A Zn atom (bonded to 4 O; 2.80 Å from the defect) at interstitial H (charge -1; as a hydroxyl; nearest metals In at 2.5 Å, Zn at 2.6 Å, In at 2.8 Å, Zn at 2.8 Å and Zn at 2.8 Å) in amorphous InGaZnO4 of low density (4.75 g/cm³) was studied in HSE06 on r2SCAN geometries (remark: such values missed their lab check; a learned potential made the glass; metals trap two of the electrons, and in HSE06 such forms are almost never as stable as charge +1; includes a lasting rearrangement of the glass), where its C_Q (e²qQ/h) of ⁶⁷Zn equals -17.1 MHz.